Computed values

Calculations on Co6CuAg in Pmm2 (at 5 GPa) with r2SCAN yield a net magnetization of 1.41 Bohr magnetons per atom.
Calculations on Pr2Fe2O3Se2 in I4/mmm (-1.5% biaxial strain in the (001) plane) with v2-sregTM yield a net magnetization of 1.20 Bohr magnetons per atom.